First-principles data

Rh5Ge3 (Pbam) by DFT-r2SCAN → density ρ 10.72 g/cc, formation energy with respect to competing phases 25 meV atom⁻¹, cohesive energy per atom 5.33 eV atom⁻¹, density of states at the Fermi level 0.61 per eV per atom [experiment: density = 11.6 g/cm³ (orthorhombic, pycnometric)]
AlTe3 (P-3m1), scheme: MBD-FI, parts: layers by HSE06+MBD-FI (on r2SCAN+D4's structures) → HSE06+MBD-FI exfoliation energy 12.8 meV Å⁻²
SnZnHgGeP4 (I-4) by r2SCAN+rVV10 → volume 22.2 Å3/atom
RbBa4Nb13O22 (P4/nmm) by DFT-r2SCAN → magnetic moment per atom 0.00 μB/atom
BiAu2La5 (I4/mcm) by r2SCAN+rVV10 → volume 31.0 Å3/atom
NiMg2Y (Cmcm) by DFT-r2SCAN → magnetic moment per atom 0.00 μB/atom
Sc2Sr3O5Te (P4/mmm), start: r²SCAN by GW (G0W0@r2SCAN) → calculated band gap 4.11 eV
Ta7Nb12N20 (R-3m) by DFT-r2SCAN → shear modulus of elasticity 204 GPa, modulus of elasticity 507 GPa